Simulation summary

An O atom (bonded to 1 In and 3 Zn at 1.89 to 2.15 Å) in amorphous In-Ga-Zn oxide (In:Ga:Zn = 3:1:2) (defect-free, quenched sample 1) was studied in r2SCAN (remark: such values missed their lab check; a learned potential made the glass), where its ¹⁷O quadrupole coupling constant (C_Q) equals 0.46 MHz and its quadrupolar asymmetry equals 0.79.

Within r2SCAN on HSE06 geometries, Ge(Si)–V(N) in beta-N4Si3 (charge -2, spin 1/2, on the N site with 3 Si at a mean 1.74 Å, about Cs symmetry, nucleus: Si with 4 N at 1.72 to 1.75 Å, 5.16 Å from the atom with the most spin, mean of 2 alike) (remark: the isotropic part lacks core polarization) is found to have an isotropic part of the ²⁹Si hyperfine tensor of -5.59 MHz and a ²⁹Si dipolar hyperfine coupling T (A∥ = a_iso + 2T) of -0.98 MHz.

The point defect Mn(Si) in Si (ground-state configuration in each charge state) was studied in HSE06 (remark: a charge isn't stable at this strain), where its charge transition level ε(+1/0) relative to the VBM at -2% biaxial strain in the (001) plane, most favorable defect orientation equals -0.009 eV.

Within ωB97X-D3(BJ), gaseous AgCl(CNMe)⁻ (doublet, anion of: chloro(methyl isocyanide)silver) is found to have a zero-point energy correction of 1.262 eV, a lowest vibrational frequency in the harmonic approximation of 54 1/cm and a highest harmonic vibrational frequency of 3098 1/cm.

Σ3 [1-10]((110)/(114)) asymmetric tilt GB of fcc Al was studied in r2SCAN (remark: not checked against measurements), where its work of separation equals 1.87 J m⁻².

Al-doped tetragonal (P42/nmc) HfO2 with Al on 6.25% of cation sites and compensating vacancies on 1.56% of O sites (εxx = εyy = -1% referred to the polar phase's (111) plane, this phase's own lowest-energy orientation, one SQS realization, Hf30Al2O63) was studied in r2SCAN (remark: the same calculation in r2SCAN+rVV10 missed its lab check; the tetragonal cell is distorted, and is tetragonal only on average), where its mean static dielectric constant at fixed strain equals 26.9, its out-of-plane static dielectric constant (constant strain, fourfold axis ~55° from the surface normal) equals 28.0, its smallest principal value of εr^S (static) equals 19.8, its median principal value of the static relative permittivity tensor, constant strain equals 27.5 and its largest principal static εr at constant strain equals 33.3.

Nb-substituted ZnO (P63mc, Zn-site dopant fraction 2.78%, dopant concentration 1.2×10²¹ cm⁻³) (periodic array of neutral dopants, at the undoped r2SCAN lattice, site symmetry m, no spin-orbit coupling) was studied in HSE06 on r2SCAN geometries (remark: not checked against measurements; another form is close in energy, and other methods may prefer it), where its mean energy of the majority-spin Nb d level in the conduction band (above the valence band edge) equals 3.12 eV, its bottom of the majority-spin Nb d level in the conduction band (above the valence band edge) equals 3.06 eV, its top of the majority-spin Nb d level in the conduction band (above the valence band edge) equals 3.20 eV, its filling of the majority-spin Nb d level in the conduction band equals 100 % and its share on Nb of the majority-spin Nb d level in the conduction band equals 79 %.

Y-doped tetragonal (P42/nmc) Hf0.5Zr0.5O2 with Y on 6.25% of cation sites and compensating vacancies on 1.56% of O sites (εxx = εyy = -2% referred to the polar phase's (111) plane, this phase's own lowest-energy orientation, one SQS realization, Hf15Zr15Y2O63) was studied in HSE06 on r2SCAN+rVV10 geometries (remark: the same calculation in r2SCAN+rVV10 missed its lab check; the tetragonal cell is distorted, and is tetragonal only on average), where its film energy relative to the polar orthorhombic phase (Pca2_1) film equals -3.7 meV per formula unit.